Computed values

BiSb3S6, ultrathin sheet
functional: DFT-PBEsol
remark: doubtful: the cells may differ in a second way, such as a distortion that only some of them made, so their differences needn't come from the stated change
calculated smallest valence-to-conduction band gap at the same k-point: 1.520 eV

Mg2SiSe6S, ultrathin sheet, strained -1.5% along both in-plane axes
functional: DFT-PBE
remark: doubtful: the cells may differ in a second way, such as a distortion that only some of them made, so their differences needn't come from the stated change
E_vac − E_CBM: 5.1 eV

SnBi2Te4 (tin bismuth telluride), ultrathin sheet
functional: DFT-PBE
calculated smallest valence-to-conduction band gap at the same k-point: 1.043 eV

ordered Ge0.5Si2.5N4 in No. 6, +3% equibiaxial strain in (001)
functional: revPBE
hole effective mass mh* harmonically averaged over directions: 1.039 m_0